Computed values

Within r²SCAN, Zr2O(AsO4)2 (Cmce) is found to have a specific heat at constant volume at 298 K of 0.496 J g⁻¹ K⁻¹. Within r2SCAN+rVV10, ordered Mg0.5Cd0.5Te (Amm2) is found to have a specific heat at constant volume at 298 K of 0.244 J g⁻¹ K⁻¹. Within r²SCAN, CaCuSeF (P4/nmm) is found to have a specific heat at constant volume at 298 K of 0.461 J g⁻¹ K⁻¹. SiO2 (Cc) was studied in r²SCAN, where its specific heat at constant volume at 298 K equals 0.736 J g⁻¹ K⁻¹. CoMn2TiO6 (R3) was studied in r2SCAN+U, where its specific heat at constant volume at 298 K equals 0.611 J g⁻¹ K⁻¹. Within r2SCAN+rVV10, Ag2Ga2Te3S (C2) is found to have a specific heat at constant volume at 298 K of 0.247 J g⁻¹ K⁻¹. Ga2SiF6 (Pnnm) was studied in r²SCAN, where its specific heat at constant volume at 298 K equals 0.642 J g⁻¹ K⁻¹. Within r2SCAN+rVV10, ordered MgSe0.75S0.25 (R3m) is found to have a specific heat at constant volume at 298 K of 0.494 J g⁻¹ K⁻¹. Within r²SCAN, Ti2Pt2GaSb (I-42d) is found to have a specific heat at constant volume at 298 K of 0.207 J g⁻¹ K⁻¹. Within r²SCAN, RbZn(HSeO3)2Br (P2/c) is found to have a specific heat at constant volume at 298 K of 0.475 J g⁻¹ K⁻¹. Within r²SCAN, Hf2NiRuSb2 (I-42d) is found to have a specific heat at constant volume at 298 K of 0.187 J g⁻¹ K⁻¹. Cu3NbTe2Se2 (Cmm2) was studied in r2SCAN+rVV10, where its specific heat at constant volume at 298 K equals 0.272 J g⁻¹ K⁻¹. YOF (Pbca) was studied in r²SCAN, where its specific heat at constant volume at 298 K equals 0.499 J g⁻¹ K⁻¹. UB4O8 (C2/c) was studied in r2SCAN+U, where its specific heat at constant volume at 298 K equals 0.412 J g⁻¹ K⁻¹. CeCr(BO3)2 (R-3) was studied in r2SCAN+U, where its specific heat at constant volume at 298 K equals 0.509 J g⁻¹ K⁻¹. Within r²SCAN, BiGaCr2S6 (P21/m) is found to have a specific heat at constant volume at 298 K of 0.388 J g⁻¹ K⁻¹. Li2Ga2GeS6 (Fdd2) was studied in r²SCAN, where its specific heat at constant volume at 298 K equals 0.582 J g⁻¹ K⁻¹. Tl2Sc2TeS6 (C2/m) was studied in r2SCAN+rVV10, where its specific heat at constant volume at 298 K equals 0.312 J g⁻¹ K⁻¹. K2CdAu4S4 (Ibam) was studied in r²SCAN, where its specific heat at constant volume at 298 K equals 0.232 J g⁻¹ K⁻¹. Within r²SCAN, Cs2CuF4 (Cmce) is found to have a specific heat at constant volume at 298 K of 0.393 J g⁻¹ K⁻¹. CaAg2ZnF8 (P-1) was studied in r²SCAN, where its specific heat at constant volume at 298 K equals 0.559 J g⁻¹ K⁻¹. Ba2CaCuGa2F14 (C2/c) was studied in r²SCAN, where its specific heat at constant volume at 298 K equals 0.544 J g⁻¹ K⁻¹. Y3NiAlS7 (P63) was studied in r²SCAN, where its specific heat at constant volume at 298 K equals 0.467 J g⁻¹ K⁻¹. Within r2SCAN+rVV10, Cs4BiSbCl12 (I41/amd) is found to have a specific heat at constant volume at 298 K of 0.333 J g⁻¹ K⁻¹.